Computed values

Formula	Space group	Theory	Remark	Energy relative to the composition-weighted average of Ca3Al2As4 and Ca3Ga2As4 in their C2/c forms [meV atom⁻¹]
Ca3AlGaAs4	No. 5	DFT-LDA	doubtful: it includes the strain energy of another functional's geometry	0.308